Computed values

Q: What does PBE+U give for LiMn3O2F6 (P21/c)?
A: The maximum atom-resolved spin moment is 4.000 μ_B.

Q: What does PBEsol give for Ca2PbBr6 (calcium lead bromide) (P-3m1, #164)?
A: The average electron effective mass is 0.69 m0.

Task: estimate the GFN1-xTB (tight binding) result for ordered Ge0.875Si0.125 (Amm2, #38) (shear strain of +4.5% between the [001] and [100] directions) (remark: without LO-TO splitting).
Answer: ω_max(Γ) 321 cm⁻¹

Q: What does PET-OMat-S (machine-learned potential) give for intermetallic Co5CuSn6 (P-3m1, #164)?
A: The lowest q = 0 optical phonon frequency ν_opt (minus sign if imaginary) is 56.09 cm⁻¹.